[ωB97M(2)//PBE0-D3(BJ)] gas-phase reaction Ir(allyl)(cod) + NH3 → Ir(NH2)(cod) + propene, cod: 1,5-cyclooctadiene (remark: not checked against measurements; the saddle lies below the separated products; the barrier from the reactants' complex may be much higher): single-step enthalpy barrier at 298 K from separated reactants = 61.7 kJ/mol
[ωB97M-V//ωB97X-D3(BJ)] gas-phase oxidative-addition pathway from Co(CO)₃ + Si₂H₆ to Co(SiH₃)₂(CO)₃ (remark: this method missed its lab check on activation energies): Δ‡H at 298 K (doublet PES, referenced to separated reactants) = -23.0 kJ/mol
[ωB97M(2)//PBE0-D3(BJ)] gas-phase reaction AlEt2Cl + HF → AlEtFCl + C2H6 (remark: not checked against measurements; the reactants first form a complex; the barrier from the reactants' complex may be much higher): single-step enthalpy barrier at 298 K from separated reactants = -16.6 kJ/mol
[r2SCAN-D4//PBE0-D3(BJ)] gas-phase reaction Ta(NtBu)(NEt2)3 + NH3 → Ta(NtBu)(NH2)(NEt2)2 + HNEt2 (remark: not checked against measurements; the barrier from the reactants' complex may be much higher): single-step enthalpy barrier at 298 K from separated reactants = 25.6 kJ/mol
[ωB97M-V//PBE0-D3(BJ)] the gas-phase reaction SiH3Br → SiHBr + H2 (remark: this method missed its lab check on main-group barriers): ΔH‡ at 298 K for one step = 255.4 kJ/mol
[PBE0-D3(BJ)] gas-phase reaction Ti(OiPr)4 → Ti(OH)(OiPr)3 + propene (remark: not checked against measurements): enthalpy of activation, ΔH‡, at T = 298 K for one step = 245.6 kJ/mol, molar entropy of activation for one step at 298 K and 1 bar = 13 J/(mol K)
[CCSD(T)//PBE0-D3(BJ)] gas-phase reaction Ga(tBu)3 + H2O → Ga(tBu)2(OH) + isobutane (remark: not checked against measurements; the barrier from the reactants' complex may be much higher): single-step enthalpy barrier at 298 K from separated reactants = 43.5 kJ/mol
[r2SCAN-D4//PBE0-D3(BJ)] the gas-phase reaction In(NEt2)3 → InH(NEt2)2 + EtN=CHMe (remark: not checked against measurements): enthalpy of activation, ΔH‡, at T = 298 K for one step = 127.5 kJ/mol
[ωB97M-V//ωB97X-D3(BJ)] vapor-phase abstraction reaction of TaI₅ with hydrogen atoms producing TaI₄ and HI (remark: this method missed its lab check on activation energies; strong spin-orbit coupling is left out): Δ‡H at 298 K (doublet PES, referenced to separated reactants) = 2.9 kJ/mol
[ωB97M-V//PBE0-D3(BJ)] gas-phase reaction Ge(OMe)4 + H2O → Ge(OH)(OMe)3 + MeOH (remark: not checked against measurements; the barrier from the reactants' complex may be much higher): single-step enthalpy barrier at 298 K from separated reactants = 50.9 kJ/mol, one-step Gibbs free energy barrier at 298 K and 1 bar relative to the separated reactants = 100 kJ/mol, one-step Gibbs free energy barrier at 500 K and 1 bar relative to the separated reactants = 132 kJ/mol, one-step Gibbs free energy barrier at 700 K and 1 bar relative to the separated reactants = 163 kJ/mol
[CCSD(T)//PBE0-D3(BJ)] gas-phase reaction SiF3(OtBu) → SiF3(OH) + Me2C=CH2 (remark: not checked against measurements): enthalpy of activation, ΔH‡, at T = 298 K for one step = 215.2 kJ/mol
[r2SCAN-D4//PBE0-D3(BJ)] gas-phase reaction GaH2(SMe) → GaH + MeSH (remark: not checked against measurements): enthalpy of activation, ΔH‡, at T = 298 K for one step = 202.6 kJ/mol
[r2SCAN-D4//ωB97X-D3(BJ)] protolytic elimination of HI from MoO₂I₂ + CH₃OH to form MoO₂(CH₃O)I in the gas phase (remark: the same calculation in ωB97M-V missed its lab check on activation energies): ΔH‡(298 K) relative to separated reactants on the singlet surface = 28.3 kJ/mol
[PBE0-D3(BJ)//ωB97X-D3(BJ)] gas-phase reaction CH3CH2SH + Si(OH)(OSiH3)3 → H2O + Si(OSiH3)3(SCH2CH3), second reactant: a molecular model of a lone silanol; surface modeled: silica (remark: not checked against measurements): ΔH‡(298 K) relative to separated reactants on the singlet surface = 120.2 kJ/mol
[ωB97M(2)//PBE0-D3(BJ)] the gas-phase reaction TeH(SH) → Te + H2S (remark: not checked against measurements; the products need a change of spin): enthalpy of activation, ΔH‡, at T = 298 K for one step = 139.5 kJ/mol
[ωB97M(2)//PBE0-D3(BJ)] gas-phase reaction MoCl5 + NH3 → MoCl4(NH2) + HCl (remark: not checked against measurements; the barrier from the reactants' complex may be much higher): single-step enthalpy barrier at 298 K from separated reactants = 21.9 kJ/mol